compound & system & method & shortest bond from adsorbate N to surface Ge [Å] & shortest hydrogen bond (N-H···Cl, from the adsorbate's H to the acceptor) [Å] & largest change in N-H bond length on adsorption [Å] \\
\hline
NH$_3$ on mono-Cl-terminated Ge(100)-(2×1), both dimer atoms carrying one Cl each & molecularly adsorbed at 0.78 per nm² & r2SCAN+rVV10 & 2.44 & 2.46 & 0.005 \\